Computed values

We ran PBEsol on Mn4FeRu3Ni4Al4 (P-43m, #215) (in the Mn4FeRu3Ni4Ga4 lattice) and found that its DOS within ~0.4 eV of E_F is 0.712 states/eV per atom, its spin polarisation near the Fermi level is 53.97 % and its maximum local spin moment is 2.972 Bohr magnetons.